r2SCAN meta-GGA gives Ta substituting for Sn (TaSn) in stannite Cu2CdSnSe4 (I-42m) (1 in 4) an a-axis lattice constant of 5.858 Å, a c-axis lattice parameter of 11.40 Å, an average nearest-neighbor distance at the 4-coordinate dopant site of 2.448 Å and a ΔV_atom/V_atom of -0.453 %.
r2SCAN+D3(BJ) gives Sb substituting for Se (SbSe) (site 4 of 6) in trigonal ZrSn4S4Se6 (P3m1) (1 in 18) an a-axis lattice constant of 3.756 Å, a c-axis lattice parameter of 30.72 Å, an average nearest-neighbor distance at the 3-coordinate dopant site of 2.903 Å and a ΔV_atom/V_atom of 0.726 %.
r2SCAN meta-GGA gives orthorhombic Pt2Pd4B (platinum palladium boride) (Fddd) an a-axis lattice constant of 5.738 Å, a lattice parameter b of 8.027 Å and a c-axis lattice parameter of 17.18 Å.
r2SCAN meta-GGA gives As substituting for Se (AsSe) in monoclinic HgGa2S2Se2 (C2) (10% As) an a-axis lattice constant of 7.937 Å, a lattice parameter b of 10.57 Å, a c-axis lattice parameter of 5.663 Å, an average nearest-neighbor distance at the 3-coordinate dopant site of 2.468 Å and a ΔV_atom/V_atom of 0.529 %.
DFT (PBEsol) predicts that orthorhombic CaAu2SiSe4 (I222) has an a-axis lattice constant of 6.466 Å, a lattice parameter b of 7.094 Å, a c-axis lattice parameter of 8.645 Å, a ρ of 6.516 g/cm³, a ⟨dNN⟩ of 2.415 Å and a mean Au–neighbor distance (2 nearest neighbors) of 2.435 Å.
r2SCAN meta-GGA predicts that Ga substituting for Si (GaSi) in pyrite-type SiN2 (1 in 8) has an a-axis lattice constant of 4.484 Å, an average nearest-neighbor distance at the 6-coordinate dopant site of 2.008 Å and a ΔV_atom/V_atom of 2.932 %.
r2SCAN meta-GGA gives P substituting for S (site 1 of 3) in Zn2SSe (Cm) (1 in 9) an a-axis lattice constant of 6.761 Å, a lattice parameter b of 3.904 Å, a c-axis lattice parameter of 19.34 Å, an average nearest-neighbor distance at the 4-coordinate dopant site of 2.310 Å and a ΔV_atom/V_atom of 0.040 %.
r2SCAN meta-GGA gives trigonal Mg3Cd2HgS6 (magnesium cadmium mercury sulfide) (P3m1) an a-axis lattice constant of 4.100 Å and a c-axis lattice parameter of 19.90 Å.